First-principles data

r²SCAN gives a neutral oxygen monovacancy (V_O) in orthorhombic Ir₃Ba₄O₁₀ [Cmce] (at (0.23, 0.11, 0.97), Wyckoff 16g, in the O-rich regime) a defect formation energy (no ionic relaxation) of 3.54 eV and a change in total magnetization of 0.0 μB.